Computed values

WMo3N4 (tungsten molybdenum nitride) (P-3m1) by PBEsol -> density of states within about 0.4 eV of the Fermi level 0.381 states/eV per atom
Hf4AlN3 (hafnium aluminum nitride) (P6_3/mmc), using the Ti4AlN3 cell parameters by LDA -> density of states within about 0.4 eV of the Fermi level 0.197 states/eV per atom